Calculated properties

Within RPBE, AlB3N2Sb2 (space group R3m) is found to have a DOS near E_F (about ±0.2 eV) of 0.105 states/eV per atom.

Within WC, L12 GaPt3 is found to have a DOS near E_F (about ±0.2 eV) of 0.642 states/eV per atom and a mean Fermi velocity ⟨v_F⟩ of 3.513 10⁵ m/s.

Al2Cu5Ni (space group R-3m, #166) (lattice parameters set to AgCu5Al2 values) was studied in PBE+SOC, where its DOS near E_F (about ±0.2 eV) equals 0.349 states/eV per atom.

NbHfCN (space group R3m, #160) was studied in r²SCAN, where its DOS near E_F (about ±0.2 eV) equals 0.324 states/eV per atom and its mean Fermi velocity ⟨v_F⟩ equals 6.781 10⁵ m/s.